{"compound": "Li8Ca3Co4", "space_group": "Fm-3m", "method": "PBE", "E_form [eV per atom]": 0.3}